{"formula": "B at the symmetric (10-12)[1-210] tilt GB in Ru (hcp)", "case": "interstitial solute, areal density 5.84 nm⁻²", "xc": "PBEsol + Landauer transport", "remark": "the same calculation in r2SCAN missed its lab check on pure metals' clean boundaries; the solute changed the boundary's structure; may not be converged", "increase in resistance-area product over the clean boundary [fΩ m²]": 0.016, "area-specific resistance [fΩ m²]": 0.560, "mean electron reflectivity [%]": 49.3, "area-normalized Landauer conductance [×10¹⁵ S/m²]": 0.8791}
{"formula": "free pair of neutral niobium and tungsten atoms", "case": "zero of energy at infinitely separated atoms, lowest electronic state obtained", "xc": "scalar-relativistic ωB97M-V", "remark": "not checked against measurements; lacks spin-orbit coupling, which matters here", "interaction potential at an internuclear distance of 1.1 Å [eV]": 127.6, "interaction potential at an internuclear distance of 1.2 Å [eV]": 75.25, "interaction potential at an internuclear distance of 1.3 Å [eV]": 43.04, "interaction potential at an internuclear distance of 1.4 Å [eV]": 23.18, "interaction potential at an internuclear distance of 1.5 Å [eV]": 11.15, "interaction potential at an internuclear distance of 1.6 Å [eV]": 4.156}
{"formula": "low quartz (SiO2)", "case": "(Mg_Si–H_i) defect complex, charge -1, atom: O with 1 H at 0.99 Å, 1 Si at 1.64 Å and 1 Mg at 2.07 Å, 1.0 Å from the defect", "xc": "r2SCAN meta-GGA", "ground-state partial charge on oxygen from Bader analysis [e]": -1.51, "shift in the QTAIM atomic charge of O from its value in the defect-free crystal [e]": 0.11}
{"formula": "polar orthorhombic (Pca21) ZrO2 with Al on 3.12% of the cation sites, Gd on 3.12% of the cation sites and compensating vacancies on 1.56% of the O sites", "case": "stress-free, one quasi-random Zr30AlGdO63 cell, lowest unconstrained path found for polarization reversal in 32 formula units", "xc": "HSE06 on r2SCAN+rVV10 geometries", "remark": "4f levels left out", "theoretical Eg (at the transition state) [eV]": 5.5}
{"formula": "amorphous MoO3 with 4.1 OH per nm² (a model of molybdenum's native oxide)", "case": "reaction [C6H6N]* + MoCl5 → Cl* + [C6H6N]MoCl4 at a full inhibitor layer of aniline (bound by aniline + OH* → C6H6N* + H2O; 2.7 per nm²), 1.46 nm² cell, gas at 10 Pa", "xc": "transition-state theory on optB88-vdW//r2SCAN+rVV10", "remark": "not checked against measurements; from a constrained structure, not a true saddle; one patch of a glass that a learned potential made; with estimated vibrations", "log10 of the rate constant from the adsorbed state in s⁻¹ at 400 °C": 1.4}
{"formula": "free pair of neutral neon and sodium atoms", "case": "head-on impact, CM-frame energies, lowest electronic state obtained", "xc": "scalar-relativistic ωB97M-V", "remark": "not checked against measurements", "r_min(E = 1 eV) [Å]": 1.768, "r_min(E = 3 eV) [Å]": 1.514, "r_min(E = 10 eV) [Å]": 1.258, "r_min(E = 30 eV) [Å]": 1.033, "r_min(E = 100 eV) [Å]": 0.744, "r_min(E = 300 eV) [Å]": 0.4976}
{"formula": "4-layer stack of InSe in AbbA BccB CbbC BccB stacking", "case": "sites labeled bottom to top, uppercase for anions and lowercase for cations", "xc": "DFT-LDA", "remark": "not checked against measurements", "lattice constant (fixed at the monolayer value) [Å]": 3.951, "potential step (top vacuum minus bottom vacuum) [mV]": -13.6, "out-of-plane 2D polarization (positive upward) [pC/m]": -0.120}
{"formula": "process e⁻ + W(CO)(NO) → W(CO) + NO⁻ (dissociative attachment, gas phase)", "xc": "PBE0-D3(BJ)//ωB97X-D3(BJ)", "remark": "not checked against measurements; a ground state's spin is unsure", "0 K thermochemical limit for the reaction [eV]": 3.28}
{"formula": "4H-SiC", "case": "Zn_Si, 4H polytype, charge +1, spin 3/2, on the hexagonal site of Si, about C3v symmetry, nucleus: Si with 4 C at 1.87 to 1.89 Å, 1.87 Å from the atom with the most spin, mean of 6 alike", "xc": "HSE06 hybrid DFT", "atomic spin population (Voronoi partitioning) [electrons]": 0.007, "s-orbital spin population in the atom's PAW sphere [electrons]": -0.003, "local p-channel spin population (PAW-sphere projection) [electrons]": -0.002, "atomic d spin population ρd (PAW sphere) [electrons]": 0.010}
{"formula": "one Ag atom on free-standing single-layer trigonal-prismatic (1H) MoS2 with one top-face S vacancy, at 2% biaxial tensile strain", "xc": "RPBE on r2SCAN+rVV10 geometries", "remark": "the same calculation in r2SCAN+rVV10 missed its lab check", "binding energy at the most stable site, relative to the free atom (positive = bound) [eV]": 1.67, "energy at the penetration transition state, referenced to the free atom [eV]": 3.45, "relative energy of the deepest site (zero: adatom on pristine sheet) [eV]": -1.74, "transition-state energy for passing through the sheet, relative to an adatom on the pristine sheet [eV]": 3.38}
{"formula": "cubic TaC", "sg": "Fm-3m", "case": "random substitution of carbon by sulfur, defect-to-lattice-site ratio 2.9:100, corresponding to 6% of the carbon positions", "xc": "GGA-PBEsol", "r.m.s. atomic displacement √⟨u²⟩ relative to the lattice sites [Å]": 0.10, "largest principal strain against the perfect crystal at equal volume (in any cell, uncertain by up to 2 points) [%]": 0.1}
{"formula": "hexagonal Si3N4", "sg": "P63/m", "case": "beta-Si3N4 structure type, [0001] compression test, cell otherwise relaxed", "xc": "r2SCAN meta-GGA", "remark": "past the first instability in r2SCAN", "ε_trans (⊥ load, ⊥ [2-1-10]) at ε_axial = −24% [%]": 4.0, "ε_trans (⊥ load, ⊥ [2-1-10]) at ε_axial = −25% [%]": 4.6, "ε_trans (⊥ load, ⊥ [2-1-10]) at ε_axial = −25.5% [%]": 4.8}
{"formula": "gas-phase reaction BMe2(iBu) → BMe2 + iBu", "xc": "a collision-limit estimate on r2SCAN-D4//PBE0-D3(BJ)", "remark": "not checked against measurements", "common logarithm of an upper bound on the high-pressure-limit rate constant in s⁻¹ at 200 °C": -22.2, "common logarithm of an upper bound on the high-pressure-limit rate constant in s⁻¹ at 300 °C": -14.8, "common logarithm of an upper bound on the high-pressure-limit rate constant in s⁻¹ at 400 °C": -9.6}
{"formula": "gas-phase reaction Sn(iPr)(NMe2)3 + H2O → Sn(iPr)(NMe2)2(OH) + HNMe2", "xc": "ωB97M-V//PBE0-D3(BJ)", "remark": "not checked against measurements; the reactants first form a complex; the barrier from the reactants' complex may be much higher", "ΔH^‡ at 298 K for one step, referenced to isolated reactants [kJ mol⁻¹]": -0.7, "one-step Gibbs free energy barrier at 298 K and 1 bar relative to the separated reactants [kJ mol⁻¹]": 48, "one-step Gibbs free energy barrier at 500 K and 1 bar relative to the separated reactants [kJ mol⁻¹]": 79, "one-step Gibbs free energy barrier at 700 K and 1 bar relative to the separated reactants [kJ mol⁻¹]": 109}
{"formula": "breaking of the Si-O bond in a cluster model of SiO2, Si(OSiH3)2(OH)-OH, on reaction with HF in the aqueous phase", "case": "3 extra explicit H2O, [etchant] = 1 M, associative pathway", "xc": "ωB97M-V/C-PCM//B3LYP-D4", "remark": "this method missed its lab check; the change with temperature is unreliable", "log10 of the Eyring rate constant per bond (s⁻¹) at 80 °C and 1 M etchant": 1.2}
{"formula": "7 at.% F-doped silica glass (SiOF) modeled as Si36F8O68", "case": "reaction Si-O + HCl → Si-Cl + H-O of one molecule with one Si-O bond, at one 1.59 Å bond picked as typical, with the attacked Si bonded to 1 F and 3 O, and the leaving O to 2 Si at an angle of 153° to the bond", "xc": "PBE0-D3(BJ) on r2SCAN+rVV10 geometries", "remark": "barely checked against measurements; the glass is a bond-switching model; probably about 0.2 eV too low, to judge by coupled cluster on molecules; the attacked bond doesn't fully break", "transition-state energy relative to the gas-phase molecule and pristine glass [eV]": 1.78, "reaction barrier measured from the molecule's most stable state beside the bond [eV]": 2.02}
{"formula": "V_O near the Si4O5N2/Si(001) interface", "case": "0.3 Å into the amorphous Si4O5N2 from interface 1, total charge 0, reaction: Si-Si + NH3 → Si-NH2 + H-Si", "xc": "RPBE", "remark": "one path at one site in one model; an end point may not be fully relaxed; not checked against measurements", "formation energy of the initial state from the neutral site and gas-phase NH3 [eV]": 0.44, "formation energy of the final state from the neutral site and gas-phase NH3 [eV]": 0.11}
{"formula": "amorphous multicomponent oxide with In, Ga and Zn cations in a mole ratio of 1:1:4", "case": "Zn atom (bonded to 3 O and 1 H; to 4 O without the defect; 1.95 Å from the defect) at an O vacancy holding two H (charge 0; as two H on metals; the missing O was bonded to 1 In and 3 Zn; nearest metals Zn at 1.9 Å, Zn at 2.1 Å, Zn at 2.3 Å, In at 2.6 Å and Zn at 3.1 Å)", "xc": "HSE06 on r2SCAN geometries", "remark": "such values missed their lab check; a learned potential made the glass", "⁶⁷Zn quadrupolar coupling constant C_Q [MHz]": 37.9}
{"formula": "the reaction CH2CH(CH)O* + O* → CH2CH(C)O* + OH* on Mo(111)", "xc": "r2SCAN+rVV10//rev-vdW-DF2", "remark": "the same calculation in rev-vdW-DF2 missed its lab check", "transition-state energy relative to the separately adsorbed reactants [eV]": 1.17}
{"formula": "hydroxylated hexagonal La2O3(0001) with a surface OH concentration of 10.0 × 10¹⁴ cm⁻²", "case": "surface O atom (bonded to 2 La, and to Hf of the adsorbate; 0.3 Å below the adsorbate-free surface's top heavy atom) beside the adsorbed product of the step O-H* + Hf(NMe2)4 → O-Hf(NMe2)3* + HNMe2, surface concentration Γ = 0.83 nm⁻²", "xc": "r2SCAN ΔSCF on r2SCAN+rVV10 geometries", "remark": "its lab check passed, but had no case like this; one of several forms of this termination; the surface is metastable, as it has a lower form; the product may have lower forms; a little less sure, as it converged slowly", "O 1s binding energy (referenced to the vacuum level of the adsorbate-free surface, calibrated to one measured line) [eV]": 532.33}
{"formula": "amorphous In-Ga-Zn oxide (In:Ga:Zn = 4:2:3)", "case": "O atom (bonded to 1 In, 1 Ga and 2 Zn; 2.99 Å from the defect) at interstitial H (charge +1; as a hydroxyl; nearest metals Zn at 2.5 Å, Zn at 2.5 Å, In at 2.5 Å, Ga at 2.8 Å and Ga at 2.8 Å)", "xc": "r2SCAN meta-GGA", "remark": "such values missed their lab check; a learned potential made the glass", "¹⁷O NMR quadrupolar coupling parameter C_Q [MHz]": 0.24, "quadrupolar asymmetry": 0.52}
{"formula": "MoO2Cl2(a) → MoO2Cl(a) + Cl(a) on Si-terminated t-MoSi2(112) predosed to a coverage of 7.3 O atoms/nm²", "case": "supercell area of 1.24 nm²", "xc": "harmonic transition-state theory on rev-vdW-DF2", "remark": "this method missed its lab check on clean surfaces' barriers; the surface itself rearranges; an adsorbed state may be short-lived; it may split as it lands; the layer has a lower arrangement that the search missed; may include a further rebuilding of the surface; may be too fast, as any rise to the separated fragments isn't counted", "log10 of the rate constant of the forward reaction in s⁻¹ at 200 °C": 11.0, "log10 of the rate constant of the forward reaction in s⁻¹ at 300 °C": 11.3, "log10 of the rate constant of the forward reaction in s⁻¹ at 400 °C": 11.5}
{"formula": "tetragonal Cu2CaSi2", "sg": "I4/mmm", "case": "r2SCAN lattice parameters and atomic positions", "xc": "r2SCAN + Boltzmann transport with a constant mean free path", "remark": "this method missed its lab check", "low-field Hall coefficient R0 for H ∥ a at T = 295 K [×10⁻¹⁰ m³/C]": 1.05, "low-field ordinary RH (295 K, H ∥ c) [×10⁻¹⁰ m³/C]": -0.073, "orientationally averaged weak-field ordinary Hall coefficient at 295 K [×10⁻¹⁰ m³/C]": 0.676}
{"formula": "gaseous W(CO)(NO)", "case": "name: carbonyl(nitrosyl)tungsten", "xc": "ωB97X-D3(BJ)", "Hirshfeld atomic charge of W [e]": 0.39, "Hirshfeld charge on the CO ligand [e]": -0.16, "Hirshfeld charge on the nitrosyl ligand [e]": -0.23, "Hirshfeld spin density on W": 1.23, "Hirshfeld spin population of the CO ligand": -0.03, "Hirshfeld spin population on the nitrosyl ligand": -0.20}
{"formula": "P42/nmc tetragonal ZrO2 containing 9.38% titanium on the metal sites", "case": "σ = 0, single SQS configuration, Zr29Ti3O64", "xc": "GGA-PBEsol", "remark": "not checked against measurements; the cell is held, and may deform if free", "mean high-frequency relative permittivity": 5.67}
{"formula": "wurtzite-structure AlN with 6.25% cation-site occupancy by silicon and 2.08% charge-compensating metal-site vacancies", "case": "(0001) film, +3% biaxial strain, one Al44Si3N48 SQS, single-domain", "xc": "GGA-PBEsol", "remark": "the same calculation in r2SCAN+rVV10 missed its lab check", "effective piezoelectric coefficient d33,f of a clamped film along the film normal [pm/V]": 8.93}
{"formula": "the reaction HF* + O* → OH* + F* on Ir(111)", "xc": "r2SCAN+rVV10//rev-vdW-DF2", "remark": "the same calculation in rev-vdW-DF2 missed its lab check; the top lies below the separated reactants or products", "transition-state energy relative to the separately adsorbed reactants [eV]": 0.03}
{"formula": "free-standing 2H-WS2 monolayer with In at the S site", "xc": "rev-vdW-DF2", "stable defect charge q (EF = midgap) [e]": 0.00}
{"formula": "interstitial hydrogen in low-density amorphous InGaZnO4 (5.24 g/cm³)", "case": "averaged across sites", "xc": "HSE06 hybrid DFT", "remark": "a learned potential made the glass; not checked against measurements", "smallest single-jump barrier for the proton to move to another O, charge +1 [eV]": 0.73}
{"formula": "polar o-Hf0.5Zr0.5O2 with 3.12% of the cations replaced by Sr and 1.56% of the O sites left vacant as compensation", "case": "biaxially strained (+1%) (001) film, one Zr16Hf15SrO63 special quasi-random supercell, monodomain state, direction 1 the long axis and direction 3 the polar axis, with P measured from fluorite", "xc": "GGA-PBEsol", "remark": "not checked against measurements", "stiffness coefficient C11 [GPa]": 315, "stiffness coefficient C22 [GPa]": 355, "stiffness coefficient C33 [GPa]": 345, "stiffness coefficient C23 [GPa]": 113, "stiffness coefficient C13 [GPa]": 97, "stiffness coefficient C12 [GPa]": 115}
{"formula": "tetragonal GeSi3", "sg": "P-4m2", "case": "Ir_Si, at the 1c lattice site of an ordered alloy, surrounded by 4 silicon atoms averaging 2.36 Å from the site", "xc": "DD-RSH-CAM", "nearest-neighbour Ir–Si distance, charge state +1 [Å]": 2.30, "iridium displacement from the lattice site in the +1 charge state [Å]": 0.06, "nearest-neighbour Ir–Si distance, charge state 0 [Å]": 2.30, "iridium displacement from the lattice site in the 0 charge state [Å]": 0.09, "nearest-neighbour Ir–Si distance, charge state -1 [Å]": 2.27, "iridium displacement from the lattice site in the -1 charge state [Å]": 0.25}
{"formula": "a-Al2O3 functionalized with OH at 7.2 groups/nm²", "case": "C atom (bonded to 2 H and 2 C; one of 2 alike) of intact adsorbed BuNH2, surface concentration Γ = 0.90 nm⁻²", "xc": "PBEsol ΔSCF on r2SCAN+rVV10 geometries", "remark": "not checked against measurements; one small patch, and a learned potential made the glass; the surface is metastable, as it has a lower form", "core-level C 1s binding-energy shift (relative to C bonded to 2 H and 2 C in gaseous BuNH2, 1.52 and 1.52 Å from its heavy neighbours) [eV]": -0.29}